Simulation summary

Compound, Case, Theory, Remark, Distance from Ti to its nearest atom [Å]
Ti dissolved interstitially in a-SiCN:H with 21% H, "defect charge +1, energetically preferred site of each cell, arithmetic mean over cells", r²SCAN, this method missed its lab check; the glass is a bond-switching model; the guest binds to a flaw of the glass in some cells, 1.97